Simulation summary

Q: What does transition-state theory on r²SCAN+rVV10 give for H2O adsorbed on a full inhibitor layer of acetylacetone (enol) (bound by Hacac + OH* → C5H7O2* + H2O; 3.3 per nm²) on amorphous HfO2 with 6.7 OH per nm² (1.19 nm² cell, gas at 10 Pa) (remark: this method missed its lab check on layers' densities and losses; one patch of a glass that a learned potential made)?
A: The log10 of the equilibrium fractional coverage by the intact molecule at 250 °C, ignoring reactions is -3.5.

Q: What does r²SCAN-D4//ωB97X-D3(BJ) give for electron-impact dissociative attachment of TeO2F2 gas forming TeOF2 and O⁻ (remark: not checked against measurements)?
A: The thermochemical threshold at 0 K is 0.48 eV.

Q: What does HSE06 give for a Si–Li defect pair (Si_Ga–Li_Zn) in InGaZnO4 (P2/m) (Ga and Zn ordered in rows, charge +1, spin 1/2, about C1 symmetry, nucleus: Si with 4 O at 1.64 to 1.68 Å, part of the defect, 5.08 Å from the atom with the most spin) (remark: the isotropic part lacks core polarization)?
A: The ²⁹Si isotropic hyperfine coupling constant is 0.04 MHz and the anisotropic ²⁹Si hyperfine constant b (A∥ = a + 2b) is -0.10 MHz.

Task: estimate the RPBE//rev-vdW-DF2 result for Mo(C6H6)2 adsorbed on the Mo(110) surface (remark: the same calculation in rev-vdW-DF2 missed its lab check).
Answer: adsorbate binding energy (negative = attractive) -0.17 eV and formation energy w.r.t. Mo(s) + CH4(g) + H2(g) 15.68 eV

Task: estimate the transition-state theory on HSE06-D3(BJ)//r²SCAN+rVV10 with a CCSD(T) cluster correction result for the reaction H2Se(g) → SeH* + H* (dissociative adsorption) at the two atoms of one dimer (bare Si and bare Si) on otherwise chlorine-covered silicon (001)-(2×1) surface (2.36 nm² simulation cell) (remark: r2SCAN+rVV10 missed its lab check on barriers).
Answer: log10 k_ads→TS (k in s⁻¹) at 400 °C 10.9, log10 k_ads→TS (k in s⁻¹) at 600 °C 11.3, log10 k_ads→TS (k in s⁻¹) at 800 °C 11.6 and log10 k_ads→TS (k in s⁻¹) at 1000 °C 11.7

Task: estimate the vdW-DF2 result for PhSH adsorbed on bare Co(0001) (undissociated, 1.19 molecules/nm²) (remark: at best metastable, as a reacted form is lower in r2SCAN+rVV10).
Answer: shortest adsorbate–surface S–Co distance 2.45 Å

Task: estimate the r2SCAN result for substitutional Ge on the Zr site at the coherent (111) twin boundary with the mirror plane on the cation layer in ZrN (Fm-3m).
Answer: Bader charge of Ge at the site nearest the fault plane 0.44 e, nearest-neighbor distance of Ge on the site nearest the fault plane 2.11 Å, Q_Bader(Ge), far from the fault 1.11 e, nearest-neighbor distance of Ge far from the fault 2.296 Å and relaxation volume far from the fault 1.2 Å3

Q: What does r2SCAN give for interstitial H near the interface of SiO2 on Si0.75Ge0.25(110) strained to Si (0.6 Å into the Si0.75Ge0.25 from interface 2, bonded to 2 Si at charge +1, bonded to 1 Si at charge -1) (remark: one site in one model; the same calculation in HSE06 missed its lab check)?
A: The Hubbard U of the defect level, U_eff, with q = 0 as the middle charge state is -0.26 eV.

Q: What does scalar-relativistic r²SCAN give for a pair of neutral In and Ba atoms in vacuum (lowest-energy electronic state found)?
A: The gap from the lowest to the next electron configuration found with the atoms 0.35 Å apart is 0.28 eV, the gap from the lowest to the next electron configuration found with the atoms 0.4 Å apart is 0.99 eV, the gap from the lowest to the next electron configuration found with the atoms 0.7 Å apart is 0.29 eV, the gap from the lowest to the next electron configuration found with the atoms 0.8 Å apart is 0.17 eV, the gap from the lowest to the next electron configuration found with the atoms 0.9 Å apart is 0.26 eV and the gap from the lowest to the next electron configuration found with the atoms 1 Å apart is 0.24 eV.

Task: estimate the LAK on r²SCAN geometries result for the F-43m InAs host with beryllium incorporated at 1.56% of the indium lattice positions (2.8×10²⁰ cm⁻³) (periodic impurity array (q = 0), undoped r2SCAN+rVV10 latt. params., w/o SOC) (remark: not checked against measurements).
Answer: ΔE_VBM (doped minus undoped, host cores aligned) 0.021 eV, remaining spectral weight at the top of the valence band 99 %, Be character of the VBM 0.2 %, doping-induced conduction band edge shift (aligned at the host cores) 0.028 eV, band-unfolding weight of the CBM state 100 % and Be share of the CB edge 0.5 %

Q: What does r²SCAN+rVV10 give for wurtzite ZnO doped with 25% Ca on the cation sites ((0001)-oriented film at -3% biaxial strain, single Zn36Ca12O48 special quasirandom structure)?
A: The average AIM (Bader) charge of Zn is 1.27 e, the average AIM (Bader) charge of Ca is 1.53 e and the average AIM (Bader) charge of O is -1.33 e.

Task: estimate the transition-state theory with Eckart tunneling on PBE0-D3(BJ)//ωB97X-D3(BJ) result for the gas-phase reaction MoCl5 + Si(OH)(OSiH3)3 → Mo(OH)Cl4 + SiCl(OSiH3)3 (second reactant: a molecular model of a lone silanol; surface modeled: silica) (remark: not checked against measurements).
Answer: log10 k_HPL at 100 °C (k in cm³/molecule/s) -23.7, log10 k_HPL at 200 °C (k in cm³/molecule/s) -22.5, log10 k_HPL at 300 °C (k in cm³/molecule/s) -21.6 and log10 k_HPL at 400 °C (k in cm³/molecule/s) -21.0

Task: estimate the scalar-relativistic r²SCAN result for a pair of neutral K and Y atoms in vacuum (lowest-energy electronic state found).
Answer: E_HOMO at R = 0.25 Å -4.22 eV, E_HOMO at R = 0.3 Å -3.89 eV, E_HOMO at R = 0.35 Å -3.85 eV, E_HOMO at R = 0.4 Å -3.54 eV, E_HOMO at R = 0.45 Å -3.43 eV and E_HOMO at R = 0.5 Å -3.44 eV

Task: estimate the r²SCAN-D4//ωB97X-D3(BJ) result for gaseous Nb(NMe2)5 (name: pentakis(dimethylamido)niobium) (remark: not checked against measurements).
Answer: vertical ionisation energy (VIE) 6.40 eV, IP_ad 5.91 eV, adiabatic electron affinity (EA_a) 0.25 eV and negative-ion vertical detachment energy 0.57 eV

Q: What does transition-state theory on HSE06-D3(BJ)//r²SCAN+rVV10 give for the reaction N-[C2H6ClSi]* + Ru(EtCp)2 → N-Ru(EtCp)* + [C2H6ClSi]EtCp (Ru(EtCp)2 = bis(ethylcyclopentadienyl)ruthenium) at a full inhibitor layer of dichlorodimethylsilane (bound by SiMe2Cl2 + H* → SiC2H6Cl* + HCl; 2.6 per nm²), less one molecule per cell, on NH2/NH-terminated amorphous Si3N4 (4.3 NH2/nm², 4.3 NH/nm²) (supercell area 1.16 nm², p_gas = 10 Pa) (remark: not checked against measurements; from a constrained structure, not a true saddle; its edge-sharing tetrahedra may be unusually reactive; one patch of a glass that a learned potential made; the final products' energy is unknown; the slab has a lower form; with estimated vibrations)?
A: The log₁₀ of the net reaction rate per surface site (s⁻¹) at 150 °C, side reactions ignored is -63.8, the log₁₀ of the net reaction rate per surface site (s⁻¹) at 250 °C, side reactions ignored is -51.9 and the log₁₀ of the net reaction rate per surface site (s⁻¹) at 350 °C, side reactions ignored is -43.8.

Q: What does RPBE//rev-vdW-DF2 give for acac adsorbed on Al-terminated θ-CuAl2(001) precovered with 10.9 O per nm² (1.83 nm² cell, acac: acetylacetonate) (remark: the same calculation in rev-vdW-DF2 missed its lab check on clean surfaces; the surface itself rearranges; the layer rearranges into a higher form than its reference, and a lower one may exist; an adsorbed state may be short-lived; the layer has a lower arrangement that the search missed)?
A: The formation energy referenced to gas-phase CH4, H2O and H2 is 4.84 eV.